First-principles data

formula & space group & functional & result \\
\hline
Ta4VRu3 & P4/mmm & r²SCAN & electrons per atom (filled shells, Ta 5d) 3.8; band centre from the Fermi level (filled shells, Ta 5d) -3.29 eV; electrons per atom (filled shells, V 3d) 4.1; band centre from the Fermi level (filled shells, V 3d) -1.60 eV; electrons per atom (filled shells, Ru 4d) 7.3; band centre from the Fermi level (filled shells, Ru 4d) -3.74 eV \\
LTT Pr2NiO4 & - & r2SCAN+U & net moment without 4f moments 0.00 μB per formula unit \\